First-principles data

| Compound | Symmetry | Case | Functional | Remark | Result |
|---|---|---|---|---|---|
| Si(100)-(2×1) with every dimer capped by one NH$_2$ and one H, the NH$_2$ groups aligned on one side of the row | - | Cl atom (bonded to Si; Cl-Si 2.08 Å) of intact adsorbed SiH2Cl2, coverage 0.85 per nm² | PBEsol ΔSCF on r2SCAN+rVV10 geometries | its lab check passed, but had no case like this; at best metastable, as a reacted form is lower | core-level Cl 2p3/2 binding energy (from the vacuum level of the adsorbate-free surface, calibrated to one measured line) 203.76 eV |
| amorphous multicomponent oxide with In, Ga and Zn cations in a mole ratio of 4:2:3 | - | O atom (bonded to 3 In; 3.12 Å from the defect) at an O vacancy holding one H (charge +1; as H on metal; the missing O was bonded to 3 In; nearest metals In at 2.0 Å, In at 2.5 Å, Zn at 2.8 Å, In at 2.9 Å and In at 3.3 Å) | r2SCAN | not checked against measurements; a learned potential made the glass; without the cell's charged background, about 0.2 eV higher per unit of positive charge; with the core hole its sign may differ | initial-state O 1s binding-energy shift (relative to its element's mean in the defect-free film) -0.37 eV; initial-state O 1s binding-energy shift (relative to the same atom without the defect) 0.11 eV |
| PO on Al/Ni-terminated NiAl(110) | - | - | r2SCAN+rVV10//rev-vdW-DF2 | the same calculation in rev-vdW-DF2 missed its lab check | formation energy (against H2O(g), PH3(g) and H2(g)) -1.02 eV |
| Mo3Al | Pm-3n | randomly placed Al atoms on Mo sites, 6.2 per 100 lattice sites, or 8% of the Mo sites | PBEsol | - | density 8.33 g/cm³; volume change from the perfect crystal with as many sites (uncertain by 0.5 points or more) 0.4 % |
| gas-phase dissociative electron attachment e⁻ + SnMe3(SMe) → SnMe2(SMe) + CH3⁻ | - | - | B2GP-PLYP-D3(BJ)//ωB97X-D3(BJ) | not checked against measurements | thermochemical threshold energy at 0 K 2.87 eV |
| gas-phase reaction Ga(OH)3 → Ga(OH)2 + OH | - | - | ωB97M(2)//PBE0-D3(BJ) | not checked against measurements | bond dissociation enthalpy at 298 K 428.3 kJ/mol |
| Mo/N-terminated β-Mo$_2$N(001) with adsorbed CH | - | - | RPBE//rev-vdW-DF2 | the same calculation in rev-vdW-DF2 missed its lab check | formation energy (against CH4(g) and H2(g)) 0.78 eV |
| tetragonal W$_2$B | I4/mcm | r2SCAN structure | r2SCAN + Boltzmann transport with a constant mean free path | this method missed its lab check; the lattice has imaginary phonons at 295 K in one or more functionals | apparent carrier density from the size of the mean Hall coefficient at 295 K 3.96 ×10²² cm⁻³; Hall mobility at 295 K per nm of mean free path 1.87 cm²/(V s) |
| amorphous Ga-Zn oxide (Ga:Zn = 2:1) | - | O atom (bonded to 2 Ga and 1 Zn; 3.24 Å from the defect) at interstitial H (charge -1; as H on metal; nearest metals Ga at 1.6 Å, Zn at 1.8 Å, Ga at 2.9 Å, Ga at 3.2 Å and Zn at 3.2 Å) | LAK on r2SCAN geometries | such values missed their lab check; a learned potential made the glass; usually not the lowest form at this charge; includes a lasting rearrangement of the glass | quadrupole coupling C_Q of ¹⁷O 4.73 MHz |
| CH$_3$CH(CH$_2$)CH$_3$ on Al-terminated γ-TiAl(110) | - | - | rev-vdW-DF2 | - | shortest bond from adsorbate C to surface Al 2.02 Å; C-C bond length within the adsorbate 1.53 Å |
| gaseous Ge2 | - | name: digermanium | binary-encounter-Bethe (BEB) theory on Hartree-Fock orbitals with an ωB97M-V threshold | not checked against measurements | total electron-impact ionization cross section at 8 eV 0.165 Å²; total electron-impact ionization cross section at 10 eV 1.83 Å²; total electron-impact ionization cross section at 12 eV 3.31 Å²; total electron-impact ionization cross section at 15 eV 5.08 Å²; total electron-impact ionization cross section at 20 eV 7.15 Å²; total electron-impact ionization cross section at 30 eV 9.07 Å² |
| wurtzite AlN(0001) capacitor with short-circuited Mo(110) electrodes | - | 12 cation planes thick, bcc Mo strained to fit the film, abrupt single-domain model, at the interface that the polarization points away from | r2SCAN+rVV10 | not checked against measurements | areal density of contacts from the film's N to the electrode's Mo 21.6 per nm²; shortest length of contacts from the film's N to the electrode's Mo 2.16 Å; mean length of contacts from the film's N to the electrode's Mo 2.39 Å; areal density of contacts from the film's Al to the electrode's Mo 21.6 per nm²; shortest length of contacts from the film's Al to the electrode's Mo 2.73 Å; mean length of contacts from the film's Al to the electrode's Mo 2.97 Å |
| dissociative electron attachment to gas-phase OsH$_2$ yielding H⁻ and OsH | - | - | r2SCAN-D4//ωB97X-D3(BJ) | not checked against measurements | thermochemical threshold energy at 0 K 2.34 eV |
| cubic CoSi$_2$ | Fm-3m | fluorite-type structure, under a constant hydrostatic pressure of 4 GPa, in tension along [100], other stresses relaxed, stress and strain counted from the hydrostatic state | r2SCAN | run without spin, though a magnetic state lies lower at the highest stress; past the first instability in r2SCAN | distance between the Si-Si neighbours that the load stretches most (at 45% tensile strain) 3.827 Å; distance between the Si-Si neighbours that the load stretches most (at 47.5% tensile strain) 3.893 Å; distance between the Si-Si neighbours that the load stretches most (at 50% tensile strain) 3.959 Å; distance between the Si-Si neighbours that the load stretches most (at 52.5% tensile strain) 4.025 Å; distance between the Si-Si neighbours that the load stretches most (at 55% tensile strain) 4.091 Å; distance between the Si-Si neighbours that the load stretches most (at 57.5% tensile strain) 4.157 Å |
| amorphous multicomponent oxide with In, Ga and Zn cations in a mole ratio of 1:2:1 | - | Ga atom (bonded to 5 O; to 4 O without the defect; 2.95 Å from the defect) at interstitial H (charge -1; as a hydroxyl; nearest metals In at 2.5 Å, In at 2.6 Å, In at 2.6 Å, Ga at 2.9 Å and In at 3.0 Å) | LAK on r2SCAN geometries | such values missed their lab check; a learned potential made the glass; it may ionize in a larger cell; metals trap two of the electrons, and in HSE06 such forms are almost never as stable as charge +1; includes a lasting rearrangement of the glass | quadrupole coupling C_Q of ⁷¹Ga 25.0 MHz |
| clean ruthenium (0001) surface | - | reaction [C7H5O]* + HfCp(NMe2)3 → NMe2* + [C7H5O]Hf(C5H5)(NMe2)2* (HfCp(NMe2)3 = (cyclopentadienyl)tris(dimethylamido)hafnium) at a full inhibitor layer of benzaldehyde (bound by benzaldehyde → C7H5O* + ½ H2; 2.5 per nm²), 1.57 nm² cell, gas at 10 Pa | transition-state theory on rev-vdW-DF2//r2SCAN+rVV10 | not checked against measurements; a higher saddle may lie on the way; a surface atom is drawn up, over an unknown barrier; from a constrained structure, not a true saddle; the product can fall back, so it assumes a further step that takes 1 s; with estimated vibrations | log10 of the net rate per site in s⁻¹, ignoring competing reactions (150 °C) -34.3; log10 of the net rate per site in s⁻¹, ignoring competing reactions (250 °C) -31.7; log10 of the net rate per site in s⁻¹, ignoring competing reactions (350 °C) -29.8 |
| free pair of neutral chromium and tin atoms | - | lowest electronic state found, positive if the Sn end is positive | scalar-relativistic r2SCAN | - | dipole moment (1.3 Å apart) -2.15 D; dipole moment (1.4 Å apart) -0.33 D; dipole moment (1.5 Å apart) -0.75 D; dipole moment (1.6 Å apart) -1.15 D; dipole moment (1.8 Å apart) -1.81 D; dipole moment (2 Å apart) -2.34 D |
| a polycrystalline C11b WSi2 interconnect line with a 1 nm nonconducting liner | - | trench twice as deep as wide, 295 K, diffuse walls, no grain boundaries | PBEsol + spin-orbit coupling + a Boltzmann-Landauer line model | not checked against measurements; some of the line model's inputs missed their lab checks | resistance per length (12 nm wide trench) 2050 Ω/μm |
| the reaction Ti(CH3)* + H* → Ti* + CH4* on N/Ti-terminated TiN(100) | - | - | rev-vdW-DF2 | this method missed its lab check; the saddle is only one stage's, and another may be higher; a lower minimum lies just before the saddle; DFT didn't follow the whole path | activation barrier from the separately adsorbed reactants 0.21 eV |
| rupture of the silicon–carbon bond of the low-k organosilicate model compound Si(OH)$_3$-CH$_3$ by the F⁻ anion in an aqueous medium | - | 3 further explicit waters, etchant at 1 mol/L, associative path | DLPNO-CCSD(T)/CBS//B3LYP-D4 plus ωB97M-V/SMD solvation | this method missed its lab check | Gibbs energy barrier at 25 °C (largest rise from the reactants or any minimum reached first) 160.3 kJ/mol; log10 of the Eyring rate per bond in s⁻¹ (25 °C, 1 mol/L of etchant) -15.3 |
| gas-phase dissociative electron attachment e⁻ + InMeI → InI + CH3⁻ | - | - | ωB97M-V//ωB97X-D3(BJ) | not checked against measurements | thermochemical threshold energy at 0 K 0.64 eV |
| beta-Si3N4 | P63/m | interstitial C, net spin 0 μB at charge +2 and 1 μB at charge +1 | DD-r2SCAN | such values missed their lab check | vertical emission energy if radiative (electron capture at charge +2) 3.99 eV; vertical photoionization energy (electron release from charge +1) 6.68 eV; vertical emission energy if radiative (hole capture at charge +1) 0.27 eV; vertical photoionization energy (hole release from charge +2) 2.96 eV |
| hydroxylated monoclinic HfO2(-111), with 2.3 terminal OH and 2.3 bridging OH per nm² | - | C atom (bonded to H and 2 C; one of 3 alike) of intact adsorbed pyridine, coverage 0.76 per nm² | HSE06 ΔSCF on r2SCAN+rVV10 geometries | its lab check passed, but had no case like this | core-level C 1s binding energy (from the vacuum level of the adsorbate-free surface, calibrated to one measured line) 290.85 eV |
| gas-phase dissociation BCl3(NHMe2)⁺ (in loosely held pieces) → BCl3⁺ + HNMe2 | - | - | ωB97M-V//ωB97X-D3(BJ) | not checked against measurements | dissociation energy at 0 K 3.57 eV |
| amorphous multicomponent oxide with In, Ga and Zn cations in a mole ratio of 1:1:2 | - | O atom (bonded to 4 Zn; 3.92 Å from the defect) at interstitial H (charge -1; as a hydroxyl; nearest metals Zn at 2.5 Å, In at 2.6 Å, Zn at 2.6 Å, Zn at 2.9 Å and Zn at 3.0 Å) | HSE06 on r2SCAN geometries | such values missed their lab check; a learned potential made the glass; it may ionize in a larger cell; metals trap two of the electrons, and in HSE06 such forms are almost never as stable as charge +1; includes a lasting rearrangement of the glass | quadrupole coupling C_Q of ¹⁷O 2.34 MHz |
| aqueous GeH(GeH$_3$)$_2$-SiH$_3$ + HF$_2$⁻ reaction (Ge–Si cleavage, SiGe cluster model) | - | 3 further explicit waters, etchant at 1 mol/L, direct path with no adduct | PBE0-D3(BJ)/SMD//B3LYP-D4 | this method missed its lab check; ωB97M-V's barriers for Ge and SiGe are far above those from measured etch rates | Gibbs energy barrier at 25 °C (largest rise from the reactants or any minimum reached first) 183.7 kJ/mol; log10 of the Eyring rate per bond in s⁻¹ (25 °C, 1 mol/L of etchant) -19.4 |
| low-density a-InGaZnO$_4$ (ρ = 5.53 g/cm³) | - | O atom (bonded to 3 In and 1 Zn; 2.61 Å from the defect) at an O vacancy (charge 0; the missing O was bonded to 2 In and 1 Ga; nearest metals In at 1.5 Å, Ga at 1.7 Å, In at 2.5 Å, Zn at 3.2 Å and In at 3.5 Å) | HSE06 on r2SCAN geometries | such values missed their lab check; a learned potential made the glass; the sign means little, as η is near 1 | quadrupole coupling C_Q of ¹⁷O 3.24 MHz |
| (101)-oriented α-cristobalite SiO$_2$ with a single-silanol surface concentration of 4.9 × 10¹⁴ cm⁻² | - | O atom (in C5H13OSi; bonded to C and Si; accepting 2 H bonds from O) of the adsorbed product of the step O-SiMe2(NMe2)* + iPrOH → O-SiMe2(OiPr)* + HNMe2 (earlier: SiMe2(NMe2)2 binds at O-H and loses NMe2 as HNMe2), coverage 0.61 per nm² | r2SCAN ΔSCF on r2SCAN+rVV10 geometries | not checked against measurements; the product may have lower forms | core-level O 1s binding-energy shift (relative to O bonded to H and C in gaseous iPrOH) -0.40 eV; initial-state part of the O 1s shift (relative to O bonded to H and C in gaseous iPrOH) 1.30 eV; final-state (screening) part of the O 1s shift (relative to O bonded to H and C in gaseous iPrOH) -1.70 eV |
| gaseous tetrakis(diethylamido)zirconium (Zr(NEt2)4) | - | C atom (bonded to 2 H, N and C; one of 8 alike), isolated molecule | PBEsol ΔSCF on r2SCAN+rVV10 geometries | its lab check passed, but lacked some of these elements | core-level C 1s binding energy (from the vacuum level, calibrated to one measured line) 290.70 eV; core-level C 1s binding-energy shift (relative to C bonded to 4 H in gaseous CH4) -0.14 eV |
| the gas-phase reaction WCl5 + Si(OH)(CH3)(OSiH3)2 → W(OSi(CH3)(OSiH3)2)Cl4 + HCl | - | second reactant: a molecular model of a silanol beside a methyl; surface modeled: a low-k organosilicate | ωB97X-D3(BJ) | - | W-O distance (new bond in the first product) 1.79 Å; W-O Mayer bond order (new bond in the first product) 1.31; Hirshfeld charge on the W in the first product 0.61 e; H-Cl distance (new bond in the second product) 1.28 Å; H-Cl Mayer bond order (new bond in the second product) 0.99 |
| hexagonal Rh$_6$Sn$_5$B$_2$ | P-62m | r2SCAN structure | r2SCAN + spin-orbit coupling + Boltzmann transport with a constant mean free path | the same calculation in r2SCAN missed its lab check | apparent carrier density from the size of the mean Hall coefficient at 295 K 2.20 ×10²² cm⁻³; Hall mobility at 295 K per nm of mean free path 1.17 cm²/(V s) |
| gaseous TaI4 | - | - | ωB97M-V//ωB97X-D3(BJ) | - | ground-state spin multiplicity 2 |